First-principles data

When Zr-site Hf neighboring Zr-site Mg in monoclinic ZrO2 (space group P21/c) (charge -1, spin 1/2, about C1 symmetry, nucleus: Zr with 7 O at 2.03 to 2.25 Å, 2.2 Å from the atom with the most spin) is calculated with DD-PBE0 on HSE06 geometries (remark: this charge is never the stable one), the quadrupole coupling eQVzz/h of ⁹¹Zr is 16.4 MHz and the net spin on the atom (in its Voronoi cell) is -0.012 electrons.

We ran PBEsol on HSE06 geometries on C on O's site next to Y on Zr's site in HfZrO4 (space group Pc) (polar orthorhombic phase, Hf and Zr in alternate (001) planes, charge +2, spin 1/2, on the O site with 2 Hf and 2 Zr at a mean 2.19 Å, about C1 symmetry, nucleus: Zr with 6 O at 2.06 to 2.19 Å and 1 C at 2.34 Å, 2.34 Å from the atom with the most spin) and found that its quadrupole coupling eQVzz/h of ⁹¹Zr is 25.4 MHz and its net spin on the atom (in its Voronoi cell) is 0.078 electrons.